With r2SCAN, we obtain for S substituted for Mo at the coincidence interface of tetragonal MoSi2(110) and the TiN(001) surface (1 solute per 1.06 nm², 6:12 surface unit cell match, twist angle 1.7°, TiN strain 2.7% and -3.8%) (remark: not checked against measurements; an idealized interface, with no sites tried inside the TiN; the solute relaxes over 1 Å off that site) a segregation energy at the most stable site, relative to a substitutional site in bulk MoSi2 (negative = favorable segregation) of -4.12 eV.

Calculations on W on the Mo site at the (114)[1-10] symmetric tilt grain boundary in C11b MoSi2 (Mo substitutional site, 2.1 Å off the boundary plane, 1 solute/0.81 nm²) with r2SCAN (remark: not checked against measurements) yield an E_seg relative to a substitutional site in bulk MoSi2 (negative if bound) of 0.07 eV.